[HSE06] Mn2HfTeO8 [Cmmm], magnetic ordering: ferromagnetic (remark: doubtful: it includes the strain energy of another functional's geometry): formation energy = -1.86 eV per atom
[r²SCAN] Pb4CdTe5 [I4/mmm], -2% biaxial strain in the (001) plane: energy relative to the unstrained cell = 10.43 meV/atom, mean in-plane stress, positive in tension = -2.569 GPa
[PBEsol] Hf3Cr2C2N3 [I4mm]: formation energy = -1.02 eV per atom
[PET-OMAD-S (machine-learned potential)] RbKC2 [Pmmn]: volume = 25.4 Å³ per atom
[r²SCAN] Sr2HgSn [Pm-3m]: calculated band gap = 0.00 eV
[r²SCAN] neptunium [P4/nmm], biaxially strained by +3% in the (001) plane: density of states within about 0.2 eV of the Fermi level = 2.415 states/eV per atom, mean Fermi velocity = 1.891 10⁵ m/s, energy relative to the unstrained cell = 50.95 meV/atom, mean in-plane stress, positive in tension = 13.10 GPa
[HISS] Pd3S [Cmcm]: calculated band gap = 0.00 eV
[HSE06] cadmium diarsenide [I4122], biaxially strained by -1% in the (110) plane: onset of strong absorption (10 per μm) = 2.243 eV, reflectance at 589 nm = 36.78 %, refractive index at 589 nm = 4.056, extinction coefficient at 589 nm = 0.318, refractive index at 193 nm = 1.474, extinction coefficient at 193 nm = 2.337
[HSE06] KAuSe [P4/nmm] (remark: doubtful: it includes the strain energy of another functional's geometry): formation energy = -0.55 eV per atom
[LDA] Mn2CoS2O4 [Cm], -1.6% [010] uniaxial strain: net magnetic moment = 0.58 μB per atom
[r²SCAN] MnNi5Ag6 [Immm]: density of states within about 0.4 eV of the Fermi level = 0.907 states/eV per atom, spin polarisation near the Fermi level = -56.32 %, largest spin moment on one atom = 4.222 μB
[HSE12] aluminum nitride [Fm-3m], -1% [110] uniaxial strain (remark: doubtful): mean electron effective mass = 0.39 electron masses
[MS-PBEl] Zr2GePTe2 [P-4m2], lattice parameters set to Zr2GeAsTe2 values: reflectance at 589 nm = 50.39 %, refractive index at 589 nm = 4.059, extinction coefficient at 589 nm = 2.671, refractive index at 193 nm = 1.290, extinction coefficient at 193 nm = 2.587
[r2SCAN+D3(BJ)] WMo2S2Se2Te2 [P3m1], biaxially strained by -1% in the (0001) plane: volume = 21.3 Å³ per atom
[r²SCAN] TaCoNiAl5 [Pmm2]: elastic Debye temperature = 503.9 K
[r²SCAN] MnCo2Pt9 [P4/mmm]: bulk modulus = 239 GPa
[r²SCAN] IrCu4Ag [P3m1]: density = 11.70 g/cm³, mean distance to the nearest neighbour = 2.560 Å, lattice constant a = 2.651 Å, lattice constant c = 12.92 Å, mean distance from the Cu site to its 12 nearest neighbours = 2.607 Å
[MS-PBEl] Ir7Al3 [C2/m], biaxially strained by -1% in the (010) plane: density of states within about 0.2 eV of the Fermi level = 0.481 states/eV per atom
[HSE06] Hg2Be3Se3Te2 [Cm], -1% [010] uniaxial strain: volume = 23.4 Å³ per atom
[r2SCAN+rVV10] VPtPdCu [F-43m]: volume = 13.6 Å³ per atom
[HISS] FeCo2Ni [I-4m2], biaxially strained by +0.8% in the (001) plane (remark: doubtful: the cells may be in different spin or electronic states, so their differences needn't come from the stated change): density of states within about 0.2 eV of the Fermi level = 0.361 states/eV per atom, spin polarisation near the Fermi level = -45.75 %, largest spin moment on one atom = 3.411 μB
[HSE06] HgAlGaSe2Te2 [C2]: lattice constant a = 8.370 Å, lattice constant b = 11.33 Å, lattice constant c = 5.997 Å, density = 5.701 g/cm³, mean distance to the nearest neighbour = 2.519 Å, β of the conventional cell = 133.3 °
[revTPSS] diniobium carbide [Pnnm]: calculated band gap = 0.00 eV [expt.: NbC0.5 (alloy, orthorhombic): band gap = 0 eV (a metal, no gap)]
[vdW-DF-cx] cesium hexafluoroaluminate [I4/mmm] (remark: doubtful: it includes the strain energy of another functional's geometry): formation energy = -3.42 eV per atom